First-principles data

With DFT (PBEsol), we obtain for TiV5 in P2/m a D(E) averaged from about 0.4 eV below to about 0.4 eV above E_F of 1.635 states/eV per atom, a shear modulus (VRH average) of 32.20 GPa, a Hill Young's modulus E_H of 91.06 GPa, a Poisson's ratio ν_H in the Hill approximation of 0.414, a polycrystalline longitudinal elastic wave velocity v_l of 5.943 km/s and a polycrystalline shear wave velocity of 2.279 km/s.
With r2SCAN meta-GGA, we obtain for the point defect Si_In (site 1 of 2) in indium monoantimonide-IV in Cmcm, No. 63 (1 in 12) a D(E) averaged from about 0.4 eV below to about 0.4 eV above E_F of 0.399 states/eV per atom.
Calculations on VW4CN4 in P3m1, No. 156 with BLYP yield a D(E) averaged from about 0.4 eV below to about 0.4 eV above E_F of 0.413 states/eV per atom.
Calculations on Hf2BN in Cmcm, No. 63 with DFT-LDA yield a D(E) averaged from about 0.4 eV below to about 0.4 eV above E_F of 0.293 states/eV per atom.
With DFT-LDA, we obtain for Ta10Ge7 in P-31m, No. 162 a D(E) averaged from about 0.4 eV below to about 0.4 eV above E_F of 0.476 states/eV per atom.
Calculations on O substituting for C in Mo2Ga2C in P63/mmc (12.5% O) with DFT-LDA yield a D(E) averaged from about 0.4 eV below to about 0.4 eV above E_F of 0.439 states/eV per atom.
With HSE06 hybrid DFT, we obtain for the point defect Va_V (q = 0) (site 2 of 2) in V5MnSi2 in P-4m2, No. 115 (32-atom cell) (remark: doubtful: the average over energy may be far from the value at the Fermi level itself, and can even change the other way) a D(E) averaged from about 0.4 eV below to about 0.4 eV above E_F of 0.442 states/eV per atom.
With TM, we obtain for the point defect As_Co in PtCoO2 delafossite (1 in 7) a D(E) averaged from about 0.4 eV below to about 0.4 eV above E_F of 0.465 states/eV per atom.
Calculations on the point defect Fe_Co (9-fold site) in Y6Co2Zn in Immm, No. 71 (1 in 8) with HSE12s yield a D(E) averaged from about 0.4 eV below to about 0.4 eV above E_F of 0.814 states/eV per atom, a degree of spin polarisation around E_F of -1.84 %, a net spin magnetization integrated over the cell of 11.85 μB and a largest local spin magnetic moment μ_spin of 3.401 μB.
With DFT-LDA, we obtain for CaScAu4Al2 in R-3m, No. 166 a D(E) averaged from about 0.4 eV below to about 0.4 eV above E_F of 0.400 states/eV per atom.
With r2SCAN meta-GGA, we obtain for the point defect V_Zr (q = 0) (next to 5 Ge, 5 Ti and 5 Zr) in ordered Zr2.5Ti2.5Ge3 in Amm2, No. 38 (32-atom cell) a D(E) averaged from about 0.4 eV below to about 0.4 eV above E_F of 0.610 states/eV per atom.
With r²SCAN+SOC, we obtain for titanium monosulphide in P-6m2, No. 187 a D(E) averaged from about 0.4 eV below to about 0.4 eV above E_F of 0.271 states/eV per atom.
Calculations on the point defect Hf_Zr in Zr2V3Mn in R-3m, No. 166 (1 in 8) with HSE06 hybrid DFT yield a D(E) averaged from about 0.4 eV below to about 0.4 eV above E_F of 0.792 states/eV per atom.
With r2SCAN meta-GGA, we obtain for Mo6Cr7 in R-3m a D(E) averaged from about 0.4 eV below to about 0.4 eV above E_F of 1.055 states/eV per atom.
With r²SCAN+SOC, we obtain for Mo substituting for Bi in Y3Bi2S in P-3m1 (1 in 8) a D(E) averaged from about 0.4 eV below to about 0.4 eV above E_F of 0.361 states/eV per atom.
Calculations on the point defect Co_Ir in YIrZn in Cmcm, No. 63 (1 in 12) with DFT (PBEsol) yield a D(E) averaged from about 0.4 eV below to about 0.4 eV above E_F of 0.517 states/eV per atom.
Calculations on the point defect Sn_Mg in Mg2PdNi in P4/mmm, No. 123 (1 in 16) with r2SCAN meta-GGA yield a D(E) averaged from about 0.4 eV below to about 0.4 eV above E_F of 0.385 states/eV per atom.
With r²SCAN+SOC, we obtain for Sc5Pd2Au in I4/mcm, No. 140 a D(E) averaged from about 0.4 eV below to about 0.4 eV above E_F of 1.026 states/eV per atom.
Calculations on Sb substituting for Fe in L10 NiFe in P4/mmm (1 in 16) with r²SCAN+rVV10 yield a D(E) averaged from about 0.4 eV below to about 0.4 eV above E_F of 0.602 states/eV per atom, a degree of spin polarisation around E_F of -51.82 %, a net spin magnetization integrated over the cell of 53.58 μB and a largest local spin magnetic moment μ_spin of 3.042 μB.
With DFT (PBEsol), we obtain for IrCu in Pmmn a D(E) averaged from about 0.4 eV below to about 0.4 eV above E_F of 0.861 states/eV per atom.
Calculations on the point defect Zn_Al (next to 12 Al) in NiAl7 in Fm-3m, No. 225 (1 in 28) with MS-PBEl yield a D(E) averaged from about 0.4 eV below to about 0.4 eV above E_F of 0.423 states/eV per atom.
Calculations on the point defect V_Rh (q = 0) (14-fold site) in TaRh5Ga4 in P4/mmm, No. 123 (40-atom cell) with HSE06 hybrid DFT yield a D(E) averaged from about 0.4 eV below to about 0.4 eV above E_F of 0.277 states/eV per atom.
With r²SCAN+SOC, we obtain for the point defect Sb_Sn (next to 1 Ge and 3 Sn) in ordered Sn0.5Ge0.25Si0.25 in P63mc, No. 186 (1 in 16) a D(E) averaged from about 0.4 eV below to about 0.4 eV above E_F of 0.236 states/eV per atom.
Calculations on the point defect V_Fe (q = 0) (next to 2 Fe, 6 Ni and 4 Pt) in Fe4Pt3Ni5 in Pm, No. 6 (24-atom cell) with HISS (remark: doubtful: the cells may be in different spin or electronic states, so their differences needn't come from the stated change) yield a D(E) averaged from about 0.4 eV below to about 0.4 eV above E_F of 0.227 states/eV per atom, a degree of spin polarisation around E_F of -31.38 %, a net spin magnetization integrated over the cell of 34.8 μB and a largest local spin magnetic moment μ_spin of 3.562 μB.
Calculations on the point defect P_i (q = 0) in Y4ScP5 in I4/m, No. 87 (30-atom cell) with DFT (PBEsol) yield a D(E) averaged from about 0.4 eV below to about 0.4 eV above E_F of 0.207 states/eV per atom.
Calculations on the point defect N_i (q = 0) in Ta4CN in C2/m, No. 12 (36-atom cell) with r2SCAN meta-GGA yield a D(E) averaged from about 0.4 eV below to about 0.4 eV above E_F of 0.345 states/eV per atom.
With r2SCAN meta-GGA, we obtain for the point defect V_In (q = 0) in Au5InGe in P4/mmm, No. 123 (28-atom cell) a D(E) averaged from about 0.4 eV below to about 0.4 eV above E_F of 0.340 states/eV per atom.
With r2SCAN meta-GGA, we obtain for the point defect V_La (q = 0) (8-fold site) in La3In3Ga in P-1, No. 2 (28-atom cell) a D(E) averaged from about 0.4 eV below to about 0.4 eV above E_F of 0.768 states/eV per atom.
Calculations on the point defect Mo_Cr in V5W2Cr in I4/mmm, No. 139 (1 in 4) with r2SCAN meta-GGA yield a D(E) averaged from about 0.4 eV below to about 0.4 eV above E_F of 1.105 states/eV per atom.
Calculations on the point defect Ag_Zn in Y2ZnAl in Fm-3m, No. 225 (1 in 8) with vdW-DF3-opt1 yield a D(E) averaged from about 0.4 eV below to about 0.4 eV above E_F of 0.693 states/eV per atom.
Calculations on IrPtNi4Al6 in P1 with optB88-vdW yield a D(E) averaged from about 0.4 eV below to about 0.4 eV above E_F of 0.379 states/eV per atom.
Calculations on the point defect Nb_Al in D0c Pt3Al (12.5% Nb) with DFT (PBEsol) yield a D(E) averaged from about 0.4 eV below to about 0.4 eV above E_F of 0.523 states/eV per atom.